{"compound": "Al(N(CH3)2)2(EtCp) adsorbed on Al/Co-terminated CoAl(110)", "method": "rev-vdW-DF2", "minimum adsorbate–surface Al–Co distance [angstrom]": 2.44, "minimum Al(ads)-Al(surf) bond distance [angstrom]": 2.62, "minimum adsorbate–surface C–Co distance [angstrom]": 2.05, "minimum adsorbate–surface C–Al distance [angstrom]": 2.30, "minimum adsorbate–surface N–Co distance [angstrom]": 2.13, "d_max(C-C) within the adsorbate [angstrom]": 1.53}